Relaxed structures from a DFT study of one H2O molecule in amorphous Na2Si2O5

They can include metastable forms, forms that only their symmetry keeps from distorting, and reference structures, such as a clean host or a free molecule. Many lattices were held, and may come from another functional. Learned potentials proposed many of the starting structures, and made any amorphous part.

A cell of the film with one added H2O (2 H, 24 Na, 61 O and 24 Si atoms), relaxed in r2SCAN+rVV10:
111
Lattice="11.727 -0.1606 0.0429 -0.1636 11.0935 -0.3904 0.0427 -0.3998 11.1736" pbc="T T T"
Si 6.046 8.561 -0.184
O 5.625 1.448 -0.008
O 4.511 8.348 0.221
O 6.373 5.534 0.517
Na 0.122 10.641 0.526
Na 0.804 7.043 0.699
Na 9.662 7.517 0.96
O 7.026 8.408 1.127
O 1.148 1.748 1.234
Na 10.949 2.774 1.216
Na 2.105 4.557 1.36
Na 7.839 3.876 1.468
Si 3.749 8.065 1.637
O 3.711 1.36 1.714
Si 5.348 1.651 1.678
O 2.856 6.769 1.711
O -0.032 5.064 1.798
O 5.658 3.186 1.942
O 11.41 8.602 1.911
O 2.972 9.464 1.962
Na 4.892 5.351 2.062
Si 2.239 1.666 2.379
O 6.226 0.606 2.466
Si 6.58 8.206 2.72
O 9.478 6.091 2.78
O 4.958 7.991 2.76
Na 8.326 0.158 3.045
O 9.312 2.222 3.034
Si 10.989 5.451 3.129
O 2.321 3.061 3.229
O 7.003 6.697 3.269
Si 2.387 10.069 3.336
O 1.886 0.388 3.353
Si 11.557 8.364 3.483
O 7.142 9.37 3.615
O 0.033 6.874 3.798
Si 8.312 5.991 3.946
O 8.006 4.348 3.996
O 4.112 4.9 4.041
O 1.34 9.037 3.999
Na 5.964 3.338 4.244
Si 9.297 3.277 4.196
O 10.599 4.299 4.278
Na 5.736 -0.074 4.431
Na 2.355 6.653 4.366
Si 3.246 3.645 4.498
O 10.548 9.029 4.506
O 3.501 10.26 4.516
Na 5.303 6.467 4.996
O 4.059 2.398 5.104
Na 8.539 8.931 5.233
H 2.515 1.473 5.311
O 8.655 6.572 5.37
O 2.106 4.277 5.52
O 9.126 2.705 5.742
Na 0.293 10.431 5.746
H 1.156 2.008 5.807
O 1.747 1.241 5.889
O 3.922 7.946 5.868
Si 3.86 9.509 5.949
Na 10.73 7.452 6.257
O 5.271 10.344 6.265
O 7.671 0.614 6.543
Na 9.999 4.931 6.655
O 0.437 5.946 6.757
Si 8.21 2.107 6.949
Si 1.293 4.64 6.864
O 6.882 3.039 7.043
O 5.64 5.439 6.969
Si 6.696 10.563 7.044
Na 3.85 1.356 7.102
O 2.832 10.129 7.086
O 0.379 3.282 7.189
Na 7.367 6.964 7.323
O 7.546 9.261 7.252
O 11.412 9.066 7.693
Si 5.955 4.152 7.815
Na 3.883 6.672 7.773
O 0.14 0.699 8.005
O 2.389 4.776 8.132
O 9.427 6.727 8.134
O 9.079 2.023 8.319
O 4.606 3.314 8.341
Si 0.604 2.192 8.377
Na 0.73 7.326 8.53
O 2.22 2.235 8.725
Na 9.264 8.83 8.65
Si 2.71 9.682 8.692
Si 11.58 10.303 8.678
O 6.477 0.264 8.839
O 9.954 4.378 8.919
O 2.764 8.145 8.924
Si 3.119 3.618 9.036
O 6.802 4.528 9.169
O 1.384 10.432 9.344
Si 9.889 5.947 9.442
O 3.933 10.574 9.395
Si 9.826 2.902 9.547
O 11.417 2.441 9.696
O 6.512 7.098 9.829
O 10.46 10.445 9.816
Si 5.628 -0.2 10.155
O 11.133 6.515 10.245
Na 8.621 0.46 10.375
Si 7.08 5.621 10.366
O 6.316 9.645 10.36
O 3.258 3.761 10.591
O 8.666 5.871 10.568
Na 2.688 1.196 10.757
Na 5.459 3.304 10.839
O 9.1 2.607 10.916

A cell of the film with one added H2O (2 H, 24 Na, 61 O and 24 Si atoms), relaxed in r2SCAN+rVV10:
111
Lattice="11.727 -0.1606 0.0429 -0.1636 11.0935 -0.3904 0.0427 -0.3998 11.1736" pbc="T T T"
Si 6.062 8.647 -0.23
O 5.636 1.427 0.034
O 4.519 8.758 0.149
Na 0.065 10.516 0.384
O 6.233 5.59 0.543
Na 0.65 7.062 0.627
Na 9.479 7.574 0.974
O 2.815 6.884 1.05
O 7.004 8.375 1.088
Na 10.928 2.691 1.415
Na 7.757 3.932 1.413
Si 3.654 8.146 1.402
O 1.05 1.467 1.516
Na 2.119 4.79 1.486
O 3.66 1.292 1.725
Si 5.278 1.673 1.686
O 5.519 3.231 1.898
O 11.604 4.926 1.856
O 11.283 8.615 1.865
O 2.799 9.439 1.967
Na 4.835 5.424 2.175
Si 2.255 1.571 2.541
O 6.188 0.759 2.608
O 4.829 7.916 2.552
O 9.324 6.051 2.75
Si 6.445 8.105 2.655
Na 8.283 0.066 3.073
Si 10.858 5.474 3.124
O 9.242 2.152 3.163
O 6.823 6.595 3.246
O 2.381 3.008 3.281
Si 11.385 8.409 3.438
Si 2.375 9.954 3.425
O 3.075 5.539 3.619
O 7.019 9.256 3.56
O 2.145 0.435 3.752
Si 8.165 5.951 3.935
O 11.55 6.776 3.852
Na 6.258 2.761 4.025
O 7.924 4.302 4.014
O 1.153 9.082 4.023
Na 5.535 10.829 4.065
Si 9.234 3.273 4.26
Si 3.038 4.119 4.316
O 10.517 4.318 4.288
O 10.344 9.109 4.407
O 3.549 9.85 4.535
O 4.503 3.734 4.855
Na 1.897 6.927 4.945
H 3.673 1.104 5.013
Na 4.967 6.077 5.072
Na 8.381 8.889 5.22
H 4.463 2.533 5.264
O 8.531 6.583 5.329
O 4.477 1.419 5.46
O 2.055 4.118 5.622
Na 0.03 10.504 5.575
O 9.062 2.752 5.826
Si 3.917 9.303 6.043
O 3.856 7.741 6.114
Na 10.585 7.416 6.2
O 5.387 10.032 6.284
O 7.63 0.617 6.568
Na 9.996 4.834 6.723
O 0.445 5.973 6.693
Si 1.23 4.621 6.891
Si 8.143 2.114 7.014
O 6.798 3.012 7.124
O 5.604 5.485 7.126
O 2.927 10.095 7.115
Si 6.727 10.524 7.079
O 0.236 3.332 7.219
Na 7.277 7.01 7.29
O 7.698 9.331 7.38
Na 4.174 1.134 7.622
O 11.436 9.038 7.57
O 0.136 0.678 7.812
Si 5.895 4.148 7.883
Na 3.914 6.643 8.1
O 9.309 6.59 8.094
O 2.275 4.768 8.202
Si 0.54 2.163 8.294
O 9.02 2.043 8.384
O 4.528 3.33 8.409
Na 0.695 7.311 8.513
Si 11.576 10.296 8.534
O 2.166 2.18 8.585
Na 9.366 8.701 8.705
Si 2.697 9.693 8.723
O 6.334 0.295 8.78
Si 3.006 3.562 9.043
O 2.673 8.17 9.022
O 10.029 4.35 9.094
O 6.735 4.466 9.26
O 1.354 10.501 9.251
Si 9.785 5.936 9.468
O 3.91 10.584 9.455
Si 9.835 2.845 9.632
O 11.404 2.285 9.679
O 10.461 10.439 9.671
O 6.404 7.103 9.815
Si 5.62 -0.195 10.172
O 10.955 6.711 10.214
Na 8.625 0.377 10.309
O 6.459 9.704 10.284
Si 6.966 5.63 10.39
O 3.054 3.579 10.612
O 8.558 5.86 10.588
Na 2.435 1.255 10.856
Na 5.283 3.348 10.886
O 9.137 2.515 11.006

A cell of the film with one added H2O (2 H, 24 Na, 61 O and 24 Si atoms), relaxed in r2SCAN+rVV10:
111
Lattice="11.9785 -0.1079 0.102 -0.11 11.6642 -0.7578 0.1004 -0.7561 10.7014" pbc="T T T"
O 2.897 7.896 -0.355
O 4.639 5.905 -0.309
O 9.93 9.908 -0.305
Na 1.285 10.506 -0.301
Si 8.414 9.339 -0.207
O 7.387 10.621 -0.089
Si 4.418 7.477 -0.002
O 4.006 1.762 0.57
O 2.146 4.298 0.924
O 9.786 6.244 0.906
O 10.473 0.926 0.965
Na 4.324 4.009 1.072
O 8.192 8.454 1.113
Na 0.317 2.745 1.299
Na 11.825 7.579 1.265
Na 8.732 2.414 1.379
O 1.641 0.912 1.48
O 7.04 6.198 1.534
Si 8.538 6.886 1.62
O 4.779 7.693 1.58
O 0.486 9.825 1.688
Si 3.132 1.22 1.854
Na 6.302 9.635 1.958
Si 5.691 6.529 2.399
O 3.933 -0.1 2.483
Na 11.703 0.461 2.738
O 4.8 5.305 2.828
Na 10.718 4.917 2.867
O 3.387 2.382 3.023
Na 2.324 4.918 2.985
O 8.338 3.8 3.062
O 0.623 6.413 3.102
O 8.838 7.129 3.223
Si 0.899 9.989 3.19
Si 3.808 11.032 3.278
O 2.527 10.011 3.504
O 11.975 2.897 3.597
Na 5.976 3.486 3.591
O 6.196 7.465 3.666
O 5.12 10.27 3.72
Na 3.939 8.242 4.111
O 0.272 8.835 4.18
Si 0.584 7.231 4.449
Si 7.674 7.18 4.409
O 0.452 -0.256 4.58
Si 8.372 4.206 4.603
Si 3.387 2.256 4.673
O 7.516 5.631 4.898
Na 10.068 8.792 4.871
H 5.978 11.105 4.912
O 3.642 0.659 5.022
Si 0.356 2.938 5.032
O 9.907 4.604 5.026
O 9.88 11.164 5.1
O 1.941 2.58 5.32
O 4.461 3.229 5.29
O 2.02 7.261 5.27
O 7.981 8.352 5.389
O 7.667 3.185 5.605
O 11.398 6.668 5.609
Si 11.454 0.064 5.94
O 0.256 4.327 5.904
O 11.487 1.697 5.991
Na 5.625 5.208 6.137
Na 5.974 8.961 6.138
Si 10.918 5.188 6.166
Na 2.689 10.981 6.193
O 6.63 -0.059 6.345
Na 8.6 1.257 6.295
O 3.726 8.886 6.399
Na 5.908 2.215 6.698
Si 2.416 8.037 6.681
Na 8.604 10.039 6.697
O 10.56 9.041 7.079
O 0.325 -0.368 7.172
O 1.252 9.058 7.226
H 6.428 -0.351 7.265
Na 3.033 3.875 7.275
O 6.171 7.098 7.292
Si 11.858 9.824 7.416
O 10.287 5.229 7.614
Na 8.348 4.058 7.682
O 2.54 6.87 7.804
O 5.191 4.012 7.979
O 6.586 10.336 8.07
O 7.66 1.955 8.304
Na 10.518 7.3 8.441
Na 4.491 9.511 8.514
Si 6.743 7 8.732
O 5.162 1.193 8.897
Na 0.77 0.997 8.992
O 11.734 10.494 8.952
O 8.162 7.769 9.131
O 3.005 -0.354 9.196
O 2.112 4.814 9.223
O 7.065 5.443 9.202
O 2.796 2.311 9.306
Si 1.916 6.435 9.26
Si 7.463 10.868 9.274
Si 5.794 4.406 9.37
Si 6.616 1.739 9.457
O 9.163 -0.702 9.581
O 0.45 6.894 9.613
Si 3.72 0.982 9.655
Na 11.014 4.709 9.711
O 5.601 7.593 9.838
Si 10.34 10.694 9.826
O 0.295 2.967 9.91
Si 1.808 3.445 10.112
O 6.276 3.123 10.291
O 7.145 0.678 10.621

A cell of the film with one added H2O (2 H, 24 Na, 61 O and 24 Si atoms), relaxed in r2SCAN+rVV10:
111
Lattice="11.9785 -0.1079 0.102 -0.11 11.6642 -0.7578 0.1004 -0.7561 10.7014" pbc="T T T"
O 4.636 5.899 -0.313
O 2.877 7.853 -0.33
Na 1.311 10.349 -0.274
O 9.953 9.88 -0.244
Si 8.408 9.423 -0.119
H 10.947 3.428 0.035
O 7.432 10.74 -0.048
Si 4.387 7.449 0.088
O 4.085 1.67 0.553
O 10.214 3.362 0.729
H 10.159 2.365 0.838
O 10.724 0.846 0.941
Na 8.138 4.218 0.926
O 2.109 4.26 0.896
O 9.668 6.383 0.897
Na 4.305 3.935 0.979
O 8.127 8.61 1.24
Na 11.811 7.522 1.293
O 1.724 0.788 1.417
Na 0.476 2.686 1.381
O 7.011 6.302 1.515
Si 8.484 7.044 1.7
O 4.68 7.583 1.695
O 0.504 9.749 1.717
Na 6.101 9.825 1.72
Si 3.202 1.105 1.832
Si 5.666 6.427 2.45
O 4.008 -0.197 2.493
O 4.846 5.119 2.74
Na 11.782 0.438 2.772
Na 10.664 4.625 2.787
O 3.364 2.269 3.015
Na 2.34 4.856 2.972
O 8.159 4.199 3.103
O 0.601 6.321 3.071
Si 0.885 9.924 3.224
O 8.756 7.187 3.306
Si 3.86 10.948 3.308
O 0.08 2.899 3.533
Na 6 3.351 3.622
O 2.503 10.024 3.561
O 5.121 10.102 3.699
O 6.114 7.201 3.833
O 0.256 11.315 3.854
Na 3.909 8.181 4.08
O 0.268 8.742 4.191
Si 0.562 7.126 4.425
Si 7.637 7.227 4.535
Si 3.39 2.178 4.67
Si 8.334 4.321 4.67
Na 10.016 8.802 4.837
O 3.78 0.61 5.032
Si 0.389 2.837 5.077
O 9.936 4.398 5.068
O 4.39 3.244 5.257
O 7.729 5.774 5.288
O 2.004 7.129 5.253
O 1.944 2.382 5.38
O 7.869 8.52 5.366
O 7.581 3.201 5.523
O 11.373 6.554 5.574
O 0.309 4.242 5.931
O 9.922 -0.5 5.951
Si 11.41 0.001 5.99
O 11.451 1.639 6.022
Na 5.906 9.301 5.974
Na 2.654 10.908 6.147
Si 10.942 5.08 6.171
Na 5.537 5.49 6.157
Na 8.926 1.54 6.326
O 3.698 8.82 6.317
Si 2.414 7.953 6.637
Na 5.863 2.328 6.674
Na 8.613 9.999 6.805
O 10.547 8.94 7.052
O 0.303 -0.443 7.196
Na 2.982 3.899 7.181
O 1.241 8.961 7.161
O 6.045 7.393 7.424
Si 11.852 9.712 7.392
Na 8.253 4.221 7.593
O 10.31 5.159 7.619
O 2.566 6.826 7.804
O 5.145 4.112 7.909
O 6.68 10.382 8.098
O 7.664 2.029 8.156
Na 4.626 9.405 8.382
Na 10.456 7.249 8.477
O 5.211 1.237 8.846
Si 6.688 7.136 8.817
O 11.792 10.317 8.945
O 3.1 -0.395 9.126
Na 0.906 0.797 9.112
O 7.01 5.536 9.132
O 2.144 4.767 9.199
O 8.134 7.82 9.242
O 2.867 2.263 9.332
Si 5.765 4.472 9.3
Si 1.928 6.387 9.254
Si 6.681 1.77 9.354
O 9.262 -0.69 9.621
Si 3.805 0.929 9.628
O 0.453 6.821 9.608
Na 11.027 4.726 9.722
O 0.352 2.887 9.768
Si 10.434 10.625 9.838
Si 7.655 -0.713 10.043
O 5.597 7.629 10.03
Si 1.846 3.39 10.065
O 6.351 3.19 10.175
O 7.236 0.787 10.543

A cell of the film with one added H2O (2 H, 24 Na, 61 O and 24 Si atoms), relaxed in r2SCAN+rVV10:
111
Lattice="11.9785 -0.1079 0.102 -0.11 11.6642 -0.7578 0.1004 -0.7561 10.7014" pbc="T T T"
O 4.646 5.904 -0.33
O 2.892 7.867 -0.347
Na 1.305 10.414 -0.291
O 9.941 9.936 -0.243
Si 8.419 9.387 -0.139
Si 4.41 7.464 0.031
O 7.407 10.681 -0.044
O 4.042 1.713 0.545
O 2.125 4.268 0.906
O 10.547 0.961 0.96
Na 4.334 3.972 0.997
O 9.813 6.345 0.962
Na 8.796 2.677 1.218
O 8.187 8.518 1.191
Na 0.339 2.73 1.325
Na 11.844 7.585 1.291
O 1.664 0.876 1.414
O 7.047 6.245 1.516
O 4.741 7.637 1.624
Si 8.538 6.938 1.667
O 0.522 9.817 1.708
Si 3.148 1.174 1.828
Na 6.224 9.685 1.875
Si 5.694 6.477 2.405
O 3.935 -0.137 2.489
Na 11.736 0.457 2.732
O 4.833 5.211 2.764
Na 10.7 4.938 2.914
O 3.357 2.34 3.003
Na 2.388 4.91 2.961
O 8.323 3.932 3.064
O 0.662 6.395 3.067
Si 0.889 9.985 3.22
O 8.804 7.121 3.28
Si 3.845 11.012 3.298
O 11.952 2.856 3.607
Na 5.969 3.433 3.604
O 2.5 10.076 3.584
O 6.152 7.338 3.737
O 5.109 10.175 3.701
Na 3.917 8.23 4.083
O 0.268 8.802 4.182
Si 0.586 7.195 4.423
Si 7.649 7.185 4.472
O 0.356 -0.29 4.597
Si 8.355 4.222 4.63
Si 3.363 2.236 4.656
Na 10.04 8.787 4.861
O 3.77 0.675 5.026
Si 0.334 2.882 5.04
O 9.911 4.47 5.105
O 7.594 5.664 5.076
O 9.815 11.155 5.194
O 1.894 2.422 5.314
O 4.357 3.3 5.26
O 2.004 7.207 5.273
O 7.928 8.421 5.378
O 7.606 3.143 5.542
O 11.373 6.602 5.535
O 0.292 4.281 5.91
Si 11.401 0.033 5.982
O 11.412 1.675 6.004
Na 5.934 9.214 5.994
Na 5.535 5.426 6.146
Na 2.669 10.932 6.144
Si 10.946 5.144 6.178
Na 8.846 1.443 6.286
O 3.706 8.852 6.36
Na 5.838 2.327 6.671
Si 2.408 8.002 6.672
Na 8.605 9.956 6.809
O 10.566 8.977 7.08
O 0.301 -0.398 7.192
Na 2.969 3.928 7.216
O 1.249 9.025 7.219
O 6.112 7.317 7.345
Si 11.851 9.777 7.425
O 10.348 5.243 7.632
Na 8.376 4.145 7.706
O 2.538 6.839 7.805
O 5.144 4.092 7.913
O 6.637 10.329 8.094
O 7.658 1.902 8.197
Na 4.583 9.427 8.422
Na 10.496 7.291 8.507
O 5.167 1.197 8.834
Si 6.721 7.099 8.759
O 11.745 10.432 8.965
O 3.031 -0.372 9.148
Na 0.911 0.844 9.085
O 7.03 5.507 9.117
H 9.135 2.203 9.18
O 2.079 4.787 9.216
O 8.16 7.806 9.202
O 2.829 2.292 9.307
Si 5.78 4.45 9.3
Si 1.909 6.414 9.265
Si 6.62 1.728 9.382
O 9.198 -0.68 9.614
Si 3.751 0.952 9.627
O 0.453 6.895 9.63
H 10.63 2.488 9.76
O 9.668 2.719 9.828
Na 10.947 4.738 9.775
O 0.313 2.878 9.864
O 5.603 7.622 9.927
Si 10.371 10.706 9.858
Si 7.597 -0.773 10.047
Si 1.813 3.404 10.089
O 6.306 3.147 10.162
O 7.166 0.725 10.577

A cell of the film with one added H2O (2 H, 24 Na, 61 O and 24 Si atoms), relaxed in r2SCAN+rVV10:
111
Lattice="11.9785 -0.1079 0.102 -0.11 11.6642 -0.7578 0.1004 -0.7561 10.7014" pbc="T T T"
O 2.82 7.901 -0.367
O 9.954 9.902 -0.259
Na 1.385 10.444 -0.287
Si 8.411 9.418 -0.093
Si 4.343 7.514 0.04
O 7.478 10.77 0.005
O 4.067 1.743 0.543
O 2.095 4.275 0.887
O 9.72 6.351 0.875
O 10.567 0.896 0.983
Na 4.288 4.017 0.972
Na 11.787 7.595 1.194
Na 0.281 2.742 1.263
O 8.209 8.579 1.267
O 1.685 0.912 1.388
O 6.961 6.314 1.478
Si 8.472 6.947 1.635
O 4.627 7.635 1.643
O 0.498 9.81 1.673
Si 3.167 1.203 1.816
Na 8.71 1.963 1.853
Si 5.617 6.506 2.39
O 3.936 -0.118 2.467
Na 6.932 10.367 2.462
Na 11.817 0.46 2.722
Na 10.619 4.962 2.777
O 4.772 5.226 2.753
Na 2.334 4.902 2.933
O 3.388 2.358 3.002
O 8.238 3.86 3.004
O 0.597 6.369 3.051
Si 0.897 9.95 3.179
O 8.751 6.996 3.262
Si 3.844 10.991 3.256
Na 5.902 3.47 3.525
O 2.514 10.017 3.506
O 11.95 2.801 3.582
O 5.122 10.198 3.707
O 6.106 7.277 3.774
O 8.304 0.629 3.959
Na 3.916 8.236 4.025
O 0.262 8.785 4.154
H 8.056 1.464 4.441
Si 0.571 7.175 4.404
Si 7.612 7.074 4.466
O 0.394 -0.317 4.582
H 8.941 0.178 4.584
Si 8.365 4.143 4.56
Si 3.389 2.22 4.652
Na 10.061 8.671 4.907
O 3.685 0.633 5
Si 0.349 2.882 5.013
O 9.909 4.535 4.95
O 7.524 5.534 5.079
O 2.002 7.192 5.234
O 1.929 2.511 5.299
O 4.442 3.213 5.284
O 7.936 8.32 5.357
O 7.793 2.949 5.471
O 11.371 6.616 5.554
O 9.918 -0.479 5.872
Si 11.427 0.013 5.945
O 0.233 4.275 5.876
O 11.466 1.651 5.997
Na 5.929 9.164 5.968
Si 10.892 5.137 6.113
Na 5.385 5.522 6.133
Na 2.704 10.925 6.133
O 3.717 8.83 6.327
Si 2.412 7.988 6.635
Na 5.954 2.293 6.685
Na 9.172 1.64 6.766
Na 8.575 9.873 6.829
O 10.558 8.958 7.093
O 0.262 -0.42 7.183
O 1.259 9.024 7.172
Na 3.074 3.807 7.277
O 6.137 7.322 7.361
Si 11.854 9.753 7.423
Na 8.092 4.339 7.513
O 10.214 5.178 7.54
O 2.541 6.835 7.772
O 5.25 4.126 7.905
O 6.667 10.35 8.125
O 7.683 2.124 8.281
Na 4.59 9.471 8.421
Na 10.433 7.234 8.498
Si 6.68 7.138 8.81
O 5.239 1.241 8.87
O 11.779 10.405 8.963
O 3.091 -0.345 9.122
Na 0.903 0.86 9.084
O 2.115 4.784 9.183
O 7.017 5.564 9.203
Si 1.89 6.4 9.222
O 2.864 2.31 9.294
Si 5.775 4.495 9.343
O 8.111 7.853 9.257
Si 6.673 1.83 9.451
O 0.405 6.823 9.543
O 9.24 -0.679 9.595
Si 3.803 0.981 9.619
Na 10.936 4.607 9.665
O 0.314 2.896 9.811
O 5.528 7.669 9.922
Si 10.399 10.668 9.85
Si 7.641 -0.727 10.059
Si 1.806 3.411 10.062
O 6.251 3.207 10.254
O 4.684 5.201 10.343
O 7.239 0.776 10.595

A cell of the film with one added H2O (2 H, 24 Na, 61 O and 24 Si atoms), relaxed in r2SCAN+rVV10:
111
Lattice="11.9785 -0.1079 0.102 -0.11 11.6642 -0.7578 0.1004 -0.7561 10.7014" pbc="T T T"
O 2.918 7.939 -0.33
Na 1.362 10.399 -0.252
O 10.059 10.014 -0.157
O 7.239 1.639 0.02
Si 8.537 9.498 -0.012
Si 4.41 7.508 0.107
O 7.545 10.813 0.106
O 4.108 1.74 0.553
O 2.211 4.353 0.891
O 9.774 6.318 0.899
O 10.61 1.041 0.999
Na 4.389 4 1.038
O 1.683 0.937 1.325
Na 0.382 2.812 1.259
Na 11.834 7.566 1.255
O 8.27 8.565 1.264
Na 8.85 2.455 1.539
O 7.019 6.32 1.514
Si 8.539 6.942 1.658
O 4.673 7.581 1.717
Na 6.125 9.699 1.662
O 0.405 9.832 1.683
Si 3.163 1.188 1.787
O 3.869 -0.191 2.396
Si 5.693 6.452 2.461
Na 11.843 0.534 2.743
O 4.878 5.162 2.835
Na 10.673 4.982 2.911
O 3.377 2.294 3.019
Na 2.246 4.797 2.998
O 8.336 3.968 3.074
O 0.618 6.398 3.091
Si 0.811 9.959 3.189
Si 3.767 10.906 3.185
O 8.825 7.038 3.276
O 0.091 3.031 3.487
O 2.435 9.958 3.463
O 5.035 10.049 3.511
Na 5.994 3.4 3.719
O 6.171 7.281 3.805
Na 3.799 8.135 3.974
O 0.186 8.799 4.174
Si 0.539 7.204 4.443
Si 7.695 7.128 4.48
O 0.366 -0.295 4.601
Si 8.406 4.197 4.647
Si 3.39 2.124 4.672
O 3.658 0.521 4.96
Si 0.388 2.909 5.039
Na 10.019 8.898 4.958
O 9.967 4.469 5.078
O 7.645 5.634 5.157
O 1.937 2.428 5.334
O 4.458 3.062 5.347
O 1.965 7.239 5.277
O 7.954 8.375 5.375
O 7.707 3.094 5.546
Na 5.913 9.372 5.516
O 11.361 6.611 5.593
O 9.905 -0.467 5.916
O 0.322 4.294 5.929
Si 11.387 0.06 5.961
O 11.429 1.698 5.952
Na 2.673 10.974 6.097
H 8.049 -0.5 6.238
Si 10.96 5.129 6.195
O 3.736 8.874 6.243
Na 5.581 5.702 6.279
O 7.164 -0.201 6.552
Na 8.961 1.55 6.576
Si 2.43 8.067 6.635
Na 6.053 2.163 6.718
O 0.259 -0.353 7.196
O 10.592 8.984 7.173
O 1.292 9.118 7.184
Na 3.224 3.77 7.28
Na 8.404 9.25 7.288
Si 11.869 9.83 7.449
H 7.105 -0.401 7.524
O 6.193 7.558 7.527
Na 8.221 4.307 7.579
O 10.319 5.205 7.637
O 2.614 6.958 7.812
O 5.389 4.169 7.921
Na 4.704 9.466 8.253
O 6.693 10.487 8.286
O 7.855 2.191 8.406
Na 10.598 7.241 8.559
O 5.376 1.317 8.937
Si 6.765 7.234 8.941
O 3.209 -0.27 9.04
O 11.827 10.494 8.991
Na 1.01 0.916 9.07
O 2.224 4.842 9.169
O 7.102 5.65 9.237
Si 1.984 6.454 9.246
O 2.987 2.373 9.306
O 8.22 7.958 9.313
Si 5.881 4.545 9.366
Si 6.798 1.912 9.527
Si 3.91 1.026 9.614
O 0.509 6.874 9.613
O 9.282 -0.648 9.675
Na 11.009 4.593 9.709
O 0.435 2.947 9.826
Si 10.471 10.774 9.901
Si 1.926 3.472 10.065
O 5.663 7.716 10.134
Si 7.715 -0.629 10.198
O 6.365 3.291 10.316
O 4.76 5.228 10.347

A cell of the film with one added H2O (2 H, 24 Na, 61 O and 24 Si atoms), relaxed in r2SCAN+rVV10:
111
Lattice="11.9785 -0.1079 0.102 -0.11 11.6642 -0.7578 0.1004 -0.7561 10.7014" pbc="T T T"
Na 1.372 10.621 -0.428
O 4.6 5.888 -0.276
O 2.844 7.833 -0.33
O 9.966 9.918 -0.252
Si 8.454 9.348 -0.097
Si 4.364 7.453 0.045
O 7.407 10.615 0.041
O 3.924 1.743 0.582
O 2.084 4.211 0.856
O 9.76 6.197 0.923
O 10.437 0.933 0.976
Na 4.236 3.964 1.089
Na 0.293 2.602 1.227
Na 11.855 7.56 1.242
O 8.256 8.449 1.213
Na 8.715 2.474 1.359
O 7.009 6.207 1.505
O 1.641 0.827 1.621
O 4.735 7.655 1.624
O 0.547 9.765 1.639
Si 8.524 6.842 1.651
Si 3.141 1.17 1.912
Na 6.344 9.589 2.054
Si 5.659 6.47 2.395
O 4.034 -0.1 2.522
Na 11.607 0.132 2.685
Na 10.743 4.961 2.842
O 4.791 5.23 2.811
Na 2.107 4.773 2.931
O 3.423 2.36 3.048
O 8.264 3.822 3.071
O 0.603 6.459 3.079
Si 1.037 9.939 3.12
O 8.806 7.01 3.26
Si 3.895 10.981 3.306
O 0.176 3.244 3.432
O 2.659 9.878 3.401
Na 5.947 3.431 3.55
O 6.16 7.359 3.693
O 5.197 10.247 3.796
Na 3.945 8.17 4.13
O 0.309 8.876 4.166
Si 7.641 7.138 4.432
Si 0.562 7.259 4.435
O 10.098 11.161 4.42
O 0.798 -0.231 4.498
Si 8.359 4.199 4.618
Si 3.436 2.214 4.692
Na 9.992 8.945 4.774
O 3.627 0.605 5.044
Si 0.446 3.016 4.966
O 9.919 4.564 4.99
O 7.53 5.614 5.032
O 2.012 2.652 5.34
O 4.542 3.147 5.316
O 1.977 7.238 5.288
O 7.919 8.405 5.295
O 7.734 3.109 5.605
O 11.37 6.666 5.585
Si 11.597 0.038 5.669
Na 9.005 1.288 5.732
O 11.58 1.681 5.782
Na 5.902 9.305 5.939
O 0.23 4.304 5.969
Si 10.894 5.184 6.147
Na 5.539 5.339 6.173
Na 2.629 11.002 6.253
O 3.67 8.891 6.378
Na 5.959 2.255 6.729
Si 2.355 8.056 6.677
O 0.231 -0.347 7.039
O 10.488 9.104 7.015
O 1.16 9.074 7.184
Na 3.086 3.757 7.285
O 6.284 7.257 7.34
Na 8.332 9.058 7.28
Si 11.792 9.895 7.349
O 10.226 5.253 7.58
Na 8.263 4.112 7.654
O 2.51 6.915 7.828
O 9.754 1.124 7.894
O 5.2 4.047 7.988
H 8.851 1.538 8.168
Na 11.902 1.663 8.212
O 6.533 10.234 8.202
H 9.646 0.24 8.287
O 7.503 2.019 8.362
Na 10.695 7.311 8.37
Na 4.493 9.37 8.48
Si 6.725 7.022 8.816
O 5.056 1.165 8.923
O 11.665 10.55 8.882
O 8.981 10.877 8.886
O 2.664 2.181 9.246
O 2.147 4.746 9.165
O 7.027 5.449 9.239
O 8.162 7.768 9.248
O 3.03 -0.537 9.292
Si 1.903 6.363 9.251
Si 5.76 4.404 9.41
Si 7.392 10.822 9.374
Si 6.477 1.708 9.521
O 0.419 6.765 9.599
Si 3.604 0.882 9.679
Na 10.931 4.759 9.724
Si 10.33 10.702 9.834
O 0.195 3.035 9.852
O 5.552 7.575 9.89
Si 1.743 3.375 10.046
O 6.182 3.104 10.342
O 7.091 0.663 10.655
